Calculated properties

- H$_3$PO$_4$-aided aqueous reaction of water with the SiCN model cluster Si(NH$_2$)$_3$-NHSi(CH$_3$)$_3$ that breaks the Si–N bond, 3 further explicit waters, etchant at 1 mol/L, associative path: LC-ωPBE-D3(BJ)/SMD//B3LYP-D4 (remark: this method missed its lab check; no saddle was found, so a constrained structure stands in for it) ΔG(TS3, Si–N cleavage) vs. separated reactants at 25 °C -30.9 kJ mol⁻¹
- aqueous cleavage of the Si-H bond of Si-H at a corner of a ten-atom cage cut from silicon and capped with H, as on a (111) face (a cluster model of silicon) by water (helped by NH3), 3 further explicit waters, etchant at 1 mol/L, associative path: LC-ωPBE-D3(BJ)/SMD//B3LYP-D4 (remark: this method missed its lab check; in ωB97M-V/SMD it lies below a neighboring minimum, so is no barrier from that side) Gibbs energy ΔG of transition state 3 (hydrogen transfer step) with respect to infinitely separated reactants at 25 °C 97.8 kJ mol⁻¹
- neutral aqueous hydrolysis of SiF$_3$–NHBH$_2$ (a cluster mimicking SiBN) at the Si–N bond, 3 further explicit waters, in pure water, associative path: PBE0-D3(BJ)/SMD//B3LYP-D4 (remark: this method missed its lab check; in ωB97M-V/SMD it lies below a neighboring minimum, so is no barrier from that side) ΔG(TS3, Si–N cleavage) vs. separated reactants at 25 °C 16.3 kJ mol⁻¹